DFT results

Within r²SCAN+rVV10+SOC, neutral H at an interstitial site in GeSiC (P1, triclinic) (simulation box of 48 atoms) is found to have a density of electronic states g(E) within roughly 0.4 eV on either side of the Fermi level of 0.086 states/eV per atom.
Within r²SCAN+SOC, intermetallic Sc2Rh4ZnGa (P4/mmm, tetragonal) is found to have a density of electronic states g(E) within roughly 0.4 eV on either side of the Fermi level of 0.314 states/eV per atom.
Within AM05, Hf incorporated on the Ca sublattice in intermetallic CaPtAl (P4/nmm, tetragonal) (1 in every 8 substituted) is found to have a density of electronic states g(E) within roughly 0.4 eV on either side of the Fermi level of 0.560 states/eV per atom.
intermetallic Ni2Pd3AuZn6 (I4mm, tetragonal) was studied in LDA (remark: doubtful), where its density of electronic states g(E) within roughly 0.4 eV on either side of the Fermi level equals 0.293 states/eV per atom.
Ba2SrFe3O9 (P-3m1) was studied in HSE06, where its density of electronic states g(E) within roughly 0.4 eV on either side of the Fermi level equals 0.092 states/eV per atom, its electron spin polarization in an energy window around EF equals 95.95 %, its max. atomic spin moment ms equals 3.719 Bohr magnetons and its ΔE_mix vs. Pm-3m BaFeO3 and Pm-3m SrFeO3 equals 5.444 meV atom⁻¹.
Within PBEsol, a neutral Ga-on-La antisite in La3CoGa3Ge2 (P31m) (27-atom cell) is found to have a density of electronic states g(E) within roughly 0.4 eV on either side of the Fermi level of 0.506 states/eV per atom, a net μ_spin per cell of 0.000 Bohr magnetons and a max. atomic spin moment ms of 0.000 Bohr magnetons.
Within HSE06, a neutral Pt vacancy in La2Ir2Pt2P3 (I-4m2) (36-atom cell) is found to have a density of electronic states g(E) within roughly 0.4 eV on either side of the Fermi level of 0.256 states/eV per atom.
A neutral In-on-Ag antisite in Ag2InNiF8 (P2/m) (24-atom cell) was studied in r²SCAN+rVV10, where its density of electronic states g(E) within roughly 0.4 eV on either side of the Fermi level equals 0.018 states/eV per atom, its net μ_spin per cell equals 4.002 Bohr magnetons and its max. atomic spin moment ms equals 1.767 Bohr magnetons.
Hf incorporated on the Ta sublattice (site 2 of 2) in 6R-TaSe2 (R3m, rhombohedral) (doped with 25% hafnium) was studied in TASK, where its density of electronic states g(E) within roughly 0.4 eV on either side of the Fermi level equals 0.464 states/eV per atom.
Zn incorporated on the Ge sublattice in hafnium germanide (Hf2Ge) (I4/mcm, tetragonal) (1 in every 8 substituted) was studied in HSE06, where its density of electronic states g(E) within roughly 0.4 eV on either side of the Fermi level equals 0.406 states/eV per atom.
Within HSE06, Ge substituting for Ga in Ta4GaTe4Se4 (F-43m) (1 in 4) is found to have a density of electronic states g(E) within roughly 0.4 eV on either side of the Fermi level of 0.508 states/eV per atom.
A neutral Ba vacancy (site 2 of 2) in Ba3NbCr2O9 (P-3m1) (30-atom cell) was studied in rMS-RPBEl, where its density of electronic states g(E) within roughly 0.4 eV on either side of the Fermi level equals 0.336 states/eV per atom, its electron spin polarization in an energy window around EF equals -18.20 %, its net μ_spin per cell equals 0.688 Bohr magnetons and its max. atomic spin moment ms equals 2.692 Bohr magnetons.